Computed values

Crystal, Symmetry, Functional, Remark, Bulk modulus B [GPa]
tetragonal beryllium zinc sulfide (BeZn3S4), P-4m2, PET-OMAD-S (machine-learned potential), -, 80
tetragonal Nb-Au compound NbAu3, P4/mmm, DFT-PBEsol, -, 184
MgYPdRh, F-43m, SevenNet-l3i5 (machine-learned potential), -, 102
RbAgAu2Se2, C2/m, DFT-PBEsol, -, 15
trigonal lithium indium telluride (LiInTe2), P-3m1, MACE-MPA-0 (machine-learned potential), -, 31
rhombohedral La-Co-Sn compound La2CoSn, R3m, PET-OMat-S (machine-learned potential), -, 30
Cd2In2O5, R3m, MACE-MPA-0 (machine-learned potential), -, 117
orthorhombic Si6C3Sn2Ge, Fmm2, SG4, -, 107
orthorhombic titanium vanadium boride (TiVB4), Immm, PET-OMat-S (machine-learned potential), -, 268
triclinic PbB2ZrSO5, P1, DFT-PBEsol, -, 65
monoclinic Ta-Co compound Ta5Co, C2/m, PET-OMat-S (machine-learned potential), -, 195
rhombohedral indium gallium phosphide (InGa4P5), R3m, GFN1-xTB (tight binding), -, 71
rhombohedral Zr-Cu-Ga compound Zr2Cu3Ga, R-3m, DFT-PBEsol, -, 136
monoclinic MgHgZn2TeSe3, Cm, hybrid DFT (HSE06), -, 51
tetragonal Mg-Ir-Ga compound MgIrGa, I4mm, hybrid DFT (HSE06), -, 122
Cs6OTe2, P-3m1, DFT-PBEsol, -, 14
tetragonal calcium magnesium silver selenide (CaMgAg4Se8), I-4, hybrid DFT (HSE06), -, 45
cubic Mg-Hf-Ni-Zn compound MgHfNiZn, F-43m, DFT (LDA), -, 128
InGaAlBSb4, P222, DFT-PBEsol, -, 57
BaSrFe4P2As2, Amm2, DFT-PBEsol, -, 93
monoclinic indium aluminum selenide (InAlSe3), Cc, DFT-PBEsol, -, 29
tetragonal manganese chromium copper nitride (MnCr2CuN), P4/mmm, hybrid DFT (HSE06), -, 39
trigonal lead germanide (PbGe5), P3m1, DFT-PBEsol, -, 55
tetragonal YCoBN, P4/nmm, hybrid DFT (HSE06), -, 212
ZrSi5N8, F-43m, PET-OMat-S (machine-learned potential), -, 269
tetragonal Fe-In-Al compound Fe3InAl2, P4/mmm, DFT (r2SCAN), doubtful, 128
orthorhombic zirconium niobium tantalum nitride (Zr2NbTaN4), Pmm2, DFT-PBEsol, -, 303
tetragonal Mg-Hf-Sn compound MgHf2Sn, P4/mmm, DFT-PBEsol, -, 99
NaGeSb, P63mc, PET-OMat-S (machine-learned potential), -, 28
tetragonal barium gold oxide (Ba2AuO4), I4/mmm, SevenNet-l3i5 (machine-learned potential), -, 93
orthorhombic Ca-Au-Ga compound Ca2Au3Ga, Pmm2, hybrid DFT (HSE06), -, 59
monoclinic zirconium scandium carbide (Zr5ScC3), Cm, PET-OMat-S (machine-learned potential), -, 114